When an O atom (in C6H14O3V; bonded to C and V; one of 2 alike) of the adsorbed product of the step Si-H* + VO(OiPr)3 → Si-VO(OiPr)2* + iPrOH on Si(100)-(2×1), with one H on each dimer atom (coverage 0.85 per nm²) is calculated with PBEsol ΔSCF on r²SCAN+rVV10 geometries (remark: not checked against measurements; the product may have lower forms; less sure, as electrons probably drifted into a level that the hole pulls down), the core-level O 1s binding-energy shift (relative to O bonded to C and V in gaseous VO(OiPr)3) is -0.63 eV. When N replacing O near the interface of an amorphous Al2O3 layer on amorphous InGaZnO4 (layer: amorphous Al2O3, distance from interface 2: 5.2 Å, bonded atoms: 3 Al) is calculated with TASK (remark: one site in one model; the same calculation in HSE06 missed its lab check), the ε(0/-1) − E_VBM, a-InGaZnO4 is 1.71 eV. When gaseous ZrCp(OH)2 (name: (cyclopentadienyl)dihydroxozirconium) is calculated with G0W0@ωB97X-D3(BJ)//ωB97X-D3(BJ) (remark: not checked against measurements), the ionization energy of occupied level 1, counted from the highest, degenerate levels grouped is 5.9 eV, the ionization energy of occupied level 2, counted from the highest, degenerate levels grouped is 9.0 eV, the ionization energy of occupied level 3, counted from the highest, degenerate levels grouped is 9.2 eV, the ionization energy of occupied level 4, counted from the highest, degenerate levels grouped is 11.0 eV, the ionization energy of occupied level 5, counted from the highest, degenerate levels grouped is 11.3 eV and the ionization energy of occupied level 6, counted from the highest, degenerate levels grouped is 11.5 eV. When a Zn atom (neighbours O at 1.96, 1.96 and 2.05 Å; H at 1.68 Å; nearest metal Zn at 2.61 Å; 1.68 Å from the defect) at an O vacancy holding one H (charge -1; as H on metal; the missing O was bonded to 4 Zn; nearest metals Zn at 1.6 Å, Zn at 1.7 Å, Zn at 1.7 Å, Zn at 2.2 Å and Zn at 3.5 Å) in amorphous GaZnO_x (Ga/Zn = 1/5) is calculated with LAK on r²SCAN geometries (remark: such values missed their lab check; a learned potential made the glass; metals trap two of the electrons, and in HSE06 such forms are almost never as stable as charge +1), the ⁶⁷Zn quadrupole coupling C_Q (eQV_zz/h) is -21.5 MHz and the ηQ is 0.77. When As on Al's site in alpha-Al2O3 (R-3c) (net spin 1 μB at charge -1 and 0 μB at charge -2) is calculated with HISS (remark: such barriers missed their lab check, and real ones can be far lower), the Eb,n (classical, CC diagram, q = -1 before capture) is 0.17 eV and the Marcus activation energy for electron capture by the defect in charge state -1 is 0.08 eV. We ran rev-vdW-DF2 on RuOF4 adsorbed on Ru(0001) precovered with 4.9 C2H5 per nm² (1.02 nm² cell) (remark: the layer has a lower arrangement that the search missed; the search may have missed a lower arrangement of the layer) and found that its Bader charge on the adsorbate (net) is -2.01 e, its ΔΦ (after minus before adsorption) is 1.23 eV and its highest harmonic vibrational frequency of the adsorbate is 547 cm⁻¹. We ran LDA on r²SCAN+rVV10 geometries on an unsupported 6-cation-layer (001) slab cleaved from ferroelectric o-Hf0.5Zr0.5O2 (Pca21) (polar c axis, alternate Hf and Zr layers, 1 × 2 in-plane cell, OH⁻/H⁺ passivation (2 of each, OH⁻ on the positive face, H⁺ on the negative face), 2 Nd-for-Hf substitution and 1 O vacancy per 53 Å² cell, dopants in the outermost cation plane at the negative face) (remark: not checked against measurements) and found that its E_sol(Nd), hexagonal Nd2O3 consumed, monoclinic HfO2 released is -0.593 eV per Nd. When a Mo interstitial defect in 4H-SiC (4H polytype, charge +3, spin 3/2, about C3v symmetry, nucleus: Si with 4 C at 1.88 to 1.91 Å, 3.69 Å from the atom with the most spin, mean of 3 alike) is calculated with PBEsol on HSE06 geometries (remark: the ground state is unsure), the Voronoi atomic spin population ρ is 0.013 electrons. We ran rev-vdW-DF2 on an ordered monolayer of the phosphonic acid C2H7O3P (R-PO(OH)2 → RPO3H* + ½ H2, R = ethyl) on pristine Ir(111) (surface density 4.49 molecules per nm², 2 in each cell) (remark: this kind of calculation missed its lab check) and found that its monolayer thickness (top atom of the uncoated surface to top atom of the molecules, excluding H) is 5.4 angstrom. We ran HISS + transition-state theory with a kT/h prefactor on a near-interface Ge dangling bond with three Ge back-bonds at GeO2/Ge(111) (0.9 Å into the Ge from interface 2, total charge 0, reaction: Ge• + H2 → Ge-H + H) (remark: one path at one site in one model; the released atom ends up bonded, not free; not checked against measurements) and found that its log10(kf/s⁻¹) with zero-point energy correction at 125 °C is -2.8, its log10(kf/s⁻¹) with zero-point energy correction at 400 °C is 3.8, its log10(k_reverse [s⁻¹]) at 125 °C, incl. ZPE is 5.6 and its log10(k_reverse [s⁻¹]) at 400 °C, incl. ZPE is 8.8. When an O atom (bonded to 3 In and 1 Ga; 3.65 Å from the defect) at interstitial H (charge -1; as a hydroxyl; nearest metals In at 2.7 Å, In at 2.9 Å, Ga at 3.1 Å, Ga at 3.2 Å and In at 3.2 Å) in In-Ga-Zn oxide (amorphous, 1:2:1 metal atomic ratio) is calculated with HSE06 on r²SCAN geometries (remark: such values missed their lab check; a learned potential made the glass; metals trap two of the electrons, and in HSE06 such forms are almost never as stable as charge +1; includes a lasting rearrangement of the glass), the ¹⁷O NMR quadrupolar coupling parameter C_Q is -4.32 MHz. When Co (Fm-3m) (under uniaxial tension along [111], all other stress components relaxed) is calculated with RPBE, the tensile Cauchy stress σ at a strain of 1% is 3.20 GPa, the tensile Cauchy stress σ at a strain of 2.5% is 7.67 GPa, the tensile Cauchy stress σ at a strain of 5% is 14.0 GPa, the tensile Cauchy stress σ at a strain of 7.5% is 19.3 GPa and the tensile Cauchy stress σ at a strain of 10% is 23.8 GPa. When a N atom occupying an O lattice site in monoclinic ZrO2 (O site surrounded by 3 Zr atoms averaging 2.09 Å away, m_tot(q = +2) = 1 μB, m_tot(q = +1) = 0 μB, q = +1 not in its ground-state configuration) is calculated with HSE06 + one-dimensional multiphonon theory (remark: it has rearranged away from the named sites; one charge is never the lowest (negative U); the host also self-traps holes; from an extrapolated curve; such values missed their lab check badly, and real capture can be far faster), the σp(T = 300 K) for direct multiphonon capture of a hole at a defect of charge +1 is 4.3e-20 cm², the σp(T = 150 K) for direct multiphonon capture of a hole at a defect of charge +1 is 6.2e-21 cm², the σp(T = 450 K) for direct multiphonon capture of a hole at a defect of charge +1 is 1e-19 cm², the nonradiative hole capture coefficient at 300 K, direct multiphonon emission, for a centre initially in charge state +1 is 2.8e-13 cm³/s and the Ea(σp) near 300 K, q = +1 before capture is 0.06 eV. When an ordered monolayer of the carboxylic acid C7H5F9O2 (R-COOH → RCOO* + ½ H2, R = 1H,1H,2H,2H-perfluorohexyl) on pristine Al(111) (surface density 3.63 molecules per nm², 1 in each cell) is calculated with BEEF-vdW on rev-vdW-DF2 geometries (remark: not checked against measurements), the work function of the bare surface is 4.29 eV. We ran HSE on interstitial Si near the interface of SiO2 on Si3N4 (1.8 Å into the amorphous SiO2 from interface 1, bonded to 1 N + 2 O + 1 Si at charge +2, bonded to 2 O + 2 Si at charge 0) (remark: one site in one model; includes a wider rearrangement of the stack; the defect moves or rebonds away from this site; not converged with the cell's size; this method missed its lab check; includes rebonding) and found that its ΔQ (+2/0) is 22.7 amu^½ Å. We ran HISS + transition-state theory with r²SCAN prefactors on H interstitial in amorphous In-Si-O (In:Si = 14:1) (mean of the samples) (remark: a learned potential made the glass; the activation energy is too high, to judge by measurements on In-Ga-Zn oxides) and found that its log10 D_eff [cm²/s] (T = 100 °C, EF = CBM, trapping at q = -1) is -18.8, its log10 D_eff [cm²/s] (T = 200 °C, EF = CBM, trapping at q = -1) is -15.1, its log10 D_eff [cm²/s] (T = 300 °C, EF = CBM, trapping at q = -1) is -12.7 and its log10 D_eff [cm²/s] (T = 400 °C, EF = CBM, trapping at q = -1) is -11.0.